According to HSE12s, HgInPTe (R3m) (+3% biaxial strain in the (10-10) plane) has a volume per atom of 31 A^3/atom.

According to rev-vdW-DF2, GeSi5 (No. 119) has a calculated direct band gap of 0.611 eV.

According to HSE, KLiRbIrH6 (No. 216) has a calculated band gap of 4.9 eV.

According to r²SCAN, Na2YScSeS3 (Pm) has a softest optical mode frequency at q = 0 (negative if unstable) of 93.37 cm-1, a relative permittivity εr (electronic contribution, averaged over directions) of 5.294 and a static refractive index n(0) averaged over directions of 2.301.